| crystal | case | functional | remark | minimum H(molecule)–O(surface) distance [Å] | elevation of the precursor's Ru above the highest non-hydrogen atom of the undisturbed layer [Å] | Bader net charge of the adsorbate [e] |
|---|---|---|---|---|---|---|
| amorphous SiO2 with 4.1 OH per nm² | (benzene)(1,3-cyclohexadiene)ruthenium adsorbed on a full inhibitor layer of (dimethylamino)trimethylsilane (bound by SiMe3(NMe2) + H* → SiC3H9* + C2H7N; 2.8 per nm²), 1.45 nm² cell | r2SCAN+rVV10 | one patch of a glass that a learned potential made; the slab has a lower form | 2.42 | 1.6 | 0.01 |
| amorphous WO3 with 4.1 OH per nm² (a model of tungsten's native oxide) | bis(ethylcyclopentadienyl)ruthenium adsorbed on a full inhibitor layer of butylphosphonic acid (bound by BuPO3H2 + OH* → PC4H10O3* + H2O; 1.4 per nm²), 1.46 nm² cell | r2SCAN+rVV10 | its electronic state is in doubt; one patch of a glass that a learned potential made | 2.32 | 0.4 | 0.11 |